Simulation summary

DFT (r2SCAN) gives Al₄GaW (P6₃22) a shear elastic modulus of 107 GPa, a modulus of elasticity of 255 GPa, a Poisson coefficient of 0.19, a mass per unit volume of 6.62 g/cm^3, an incompressibility K of 138 GPa and an elastic anisotropy index Aᵁ of 0.04.
DFT (r2SCAN) gives TlEr (Pm3̄m) a shear elastic modulus of 19.2 GPa, a modulus of elasticity of 52.3 GPa, a Poisson coefficient of 0.36, a mass per unit volume of 11.8 g/cm^3, an incompressibility K of 62.9 GPa and an elastic anisotropy index Aᵁ of 3.1.
DFT (r2SCAN) gives Ni₆SrAs₂ (P4/mmm) a shear elastic modulus of 25.8 GPa, a modulus of elasticity of 70.6 GPa, a Poisson coefficient of 0.37, a mass per unit volume of 7.28 g/cm^3, an incompressibility K of 90.9 GPa and an elastic anisotropy index Aᵁ of 18.
r2SCAN+rVV10 gives 2H-VTe2 (P63/mmc) a shear elastic modulus of 16.3 GPa, a modulus of elasticity of 42.6 GPa, a Poisson coefficient of 0.31, a mass per unit volume of 6.60 g/cm^3, an incompressibility K of 30.4 GPa and an elastic anisotropy index Aᵁ of 2.2.
DFT (r2SCAN) gives PtLaSi₂ (Cmcm) a shear elastic modulus of 64.8 GPa, a modulus of elasticity of 166 GPa, a Poisson coefficient of 0.28, a mass per unit volume of 8.23 g/cm^3, an incompressibility K of 124 GPa and an elastic anisotropy index Aᵁ of 0.08.
DFT (r2SCAN) predicts that AlIr₂Co₂Mn₂Si (P4̄m2) has a shear elastic modulus of 105 GPa, a modulus of elasticity of 272 GPa, a Poisson coefficient of 0.30, a mass per unit volume of 11.1 g/cm^3, an incompressibility K of 223 GPa and an elastic anisotropy index Aᵁ of 0.69.
r2SCAN+rVV10 gives C7H16NPSi (P21/m) a shear elastic modulus of 5.0 GPa, a modulus of elasticity of 12.4 GPa, a Poisson coefficient of 0.24, a mass per unit volume of 1.13 g/cm^3, an incompressibility K of 8.0 GPa and an elastic anisotropy index Aᵁ of 0.99.
r2SCAN+rVV10 predicts that C7H9NO (Pc) has a shear elastic modulus of 7.7 GPa, a modulus of elasticity of 19.3 GPa, a Poisson coefficient of 0.25, a mass per unit volume of 1.35 g/cm^3, an incompressibility K of 10.6 GPa and an elastic anisotropy index Aᵁ of 4.2.